First-principles data

Task: estimate the optB86b-vdW on r2SCAN geometries result for interstitial chromium (Crᵢ) diffusion in Hf [P6₃/mmc, #194].
Answer: magnetic moment of Cr (in the lowest state) 0 μB

Task: estimate the DFT (r2SCAN) result for Cr_Ti at the unstable stacking fault along the 1/3[1̄21̄0] slip path on (101̄0) in Ti [P6₃/mmc, #194] (remark: this method probably overstates the magnetism).
Answer: magnetic moment of Cr (on the site nearest the fault plane) 3.21 μB and magnetic moment of Cr (far from the fault) 3.16 μB

Q: What does PBEsol on r2SCAN geometries give for vacancy-mediated chromium diffusion in Ti₂CN [I4₁/amd, #141] (ordered compound, not a random alloy, X_Ti–V_Ti pair (X = migrating atom))?
A: The magnetic moment of Cr (at the transition state) is 0 μB.

Task: estimate the DFT (r2SCAN) result for the point defect Cr_Al in V₂AlC (vanadium aluminum carbide) [P6₃/mmc, #194].
Answer: magnetic moment of Cr 2.90 μB, relaxation volume 1.3 Å³, shortest Cr-V distance 2.74 Å and shortest Cr-Al distance 2.83 Å

Q: What does RPBE on r2SCAN geometries give for Cr on Si's site in TiSi2 [Fddd]?
A: The magnetic moment of Cr is 1.90 μB.

Task: estimate the DFT (r2SCAN) result for the point defect Crᵢ in Ti₂AlC (titanium aluminum carbide) [P6₃/mmc, #194].
Answer: magnetic moment of Cr 3.15 μB, relaxation volume 11.3 Å³, shortest Cr-Al distance 2.38 Å and shortest Cr-Ti distance 2.61 Å

Task: estimate the RPBE on r2SCAN geometries result for Cr on Mo's site in MoN [Pnma].
Answer: magnetic moment of Cr 1.48 μB